Computed values

1. Y2Zn6Ge3 in P31m, neutral Ge vacancy, 33-atom cell: EV93 average DOS within approximately ±0.4 eV of the Fermi level 0.267 states/eV per atom
2. La2CoPd3Ge4 in P4mm: LDA average DOS within approximately ±0.4 eV of the Fermi level 0.669 states/eV per atom
3. CHfN₂Zr₂ in I4/mmm, tetragonal, Si replacing C (Si_{C}), 1 of 5 replaced: rMGGAC average DOS within approximately ±0.4 eV of the Fermi level 0.261 states/eV per atom
4. Fe₆GaIr in R3̄m, rhombohedral: LDA average DOS within approximately ±0.4 eV of the Fermi level 0.907 states/eV per atom, degree of spin polarisation around EF -15.97 %, maximum site-projected spin moment 2.412 μB
5. Bi₂S₆Ta₃ in P6₃/mcm, hexagonal, Mo replacing Bi (Mo_{Bi}), 1 of 8 replaced: GGA-PBEsol (remark: doubtful: two programs disagree under PBEsol) average DOS within approximately ±0.4 eV of the Fermi level 0.379 states/eV per atom, total spin moment ms of the cell 2.815 μB, maximum site-projected spin moment 2.451 μB
6. C₂NbTaTi₂ in P3m1, trigonal: HSE average DOS within approximately ±0.4 eV of the Fermi level 0.513 states/eV per atom
7. In₄Pt₃ in R3̄m, rhombohedral, Cd replacing In (Cd_{In}) (7-fold site), 1 of 16 replaced: HSE average DOS within approximately ±0.4 eV of the Fermi level 0.340 states/eV per atom
8. Cu₃Sr in R3̄m, rhombohedral: BEEF-vdW average DOS within approximately ±0.4 eV of the Fermi level 0.385 states/eV per atom